Computed values

| Compound | Symmetry | System | Method | Remark | Result |
|---|---|---|---|---|---|
| tetragonal P4mm PbTiO₃(001) ferroelectric capacitor with Pt(001) electrodes under short-circuit boundary conditions | - | thickness 17 cation planes, terminated by TiO₂, in-plane biaxial strain -1%, face-centered cubic platinum strained to match the ferroelectric, abrupt junctions, single-domain state | PBEsol with a finer k-mesh on r²SCAN+rVV10 geometries | the same calculation in HSE06 missed its lab check | n-type SBH (polarization away from the interface) 0.81 eV; electron injection barrier at the electrode to which the polarization points 0.74 eV; p-type Schottky barrier with polarisation pointing away from the interface 0.90 eV; hole SBH at the interface on the head side of the polarization vector 0.97 eV |
| InGaZnO₄ in the amorphous state | - | O atom (bonded to 1 In, 1 Ga and 1 Zn at 1.91 to 2.01 Å), no defects, quench #2 | r²SCAN with semicore states | such values missed their lab check; a learned potential made the glass | ¹⁷O NMR quadrupolar coupling parameter C_Q 4.62 MHz |
| gas-phase reaction AsH2(NHMe) → AsH3 + HN=CH2 | - | - | ωB97M(2)//PBE0-D3(BJ) | not checked against measurements | molar enthalpy of reaction, Δ_rH_m, at 298 K 74.9 kJ mol⁻¹ |
| OH-terminated wz-CoO(0001), 5.7 bridge-bonded OH per nm², a model for cobalt's native oxide | - | H2O adsorbed on a full inhibitor layer of acetylacetone (enol) (bound by Hacac + OH* → C5H7O2* + H2O; 2.8 per nm²), 1.40 nm² surface unit cell, gas-phase pressure of 10 Pa | transition-state theory on rev-vdW-DF2//r²SCAN+rVV10 | r2SCAN+rVV10 missed its lab check on layers' densities and losses; includes a rearrangement of the surface; this method nearly closes the oxide's gap | base-10 logarithm of the equilibrium fractional coverage of the intact adsorbate at 250 °C, without reactions -2.9 |
| decomposition of adsorbed CCO to adsorbed CO and adsorbed atomic carbon on the Ru(10-15) surface | - | - | r²SCAN+rVV10//rev-vdW-DF2 | not checked against measurements | surface reaction energy ΔE, each adsorbate in its own cell -0.55 eV |
| clean amorphous HfO₂ surface | - | reaction Hf(acac)2* + Hacac(g) → Hf(acac)3* + H* (on O) at a top Hf atom (originally bonded to 5 O), simulation cell with a 1.19 nm² cross-section parallel to the surface | rev-vdW-DF2//r²SCAN+rVV10 | not checked against measurements; a state may be metastable; crowded by its periodic images; one patch of a glass that a learned potential made | reaction energy of the ligand uptake step -1.15 eV |
| CH₂OH(a) → CHOH(a) + H(a) on the Si-terminated (10-12) face of NbSi₂ | - | - | harmonic transition-state theory on rev-vdW-DF2 | this method missed its lab check on barriers | log10 k_fwd (s⁻¹) at 200 °C 3.3; log10 k_fwd (s⁻¹) at 300 °C 5.1; log10 k_fwd (s⁻¹) at 400 °C 6.4 |
| zinc-blende BP | F-43m | interstitial Cr, neutral, 1e20 defects/cm³ | PBEsol (partly with r²SCAN force constants) + T-matrix and Boltzmann transport | the same calculation in r2SCAN missed its lab check; from a small supercell, whose images affect the defect strongly | phononic thermal conductivity kph at 200 K 296 W/m·K; phononic thermal conductivity kph at 400 K 138 W/m·K; phononic thermal conductivity kph at 600 K 99.1 W/m·K |